Within r²SCAN, tetragonal NaPPtS4 (I4/mcm, tetragonal) (at p = 1.5 GPa) is found to have a lattice constant a of 7.097 Å, a lattice constant c of 12.39 Å, a density of 4.015 g/cm³, a mean distance to the nearest neighbour of 2.233 Å, a shortest distance from Pt to its first shell of neighbours of 2.323 Å and a longest distance from Pt to its first shell of neighbours of 2.323 Å.

As measured, Cs2ZrBr6 (Fm-3m) has a = 10.91 Å (K2PtCl6 type). vacancy-ordered double perovskite cesium zirconium bromide was studied in r²SCAN, where its lattice constant a equals 10.99 Å, its density equals 4.185 g/cm³ and its mean distance to the nearest neighbour equals 2.916 Å.

Within r²SCAN, Mg3ZnO4 (Pm-3m) (-1.5% uniaxial strain along [111]) is found to have a lattice constant a of 4.206 Å, a density of 4.517 g/cm³, a mean distance to the nearest neighbour of 2.103 Å, a shortest distance from Zn to its first shell of neighbours of 2.103 Å, a longest distance from Zn to its first shell of neighbours of 2.103 Å and a mean transverse strain of 0.292 %.

Within HSE, orthorhombic ordered Cd0.75Hg0.25S0.75Se0.25 (Amm2, orthorhombic) is found to have a lattice constant a of 4.216 Å, a lattice constant b of 8.428 Å, a lattice constant c of 11.91 Å, a density of 5.595 g/cm³, a mean distance to the nearest neighbour of 2.564 Å and a mean distance from Cd to its 4 nearest neighbours of 2.580 Å.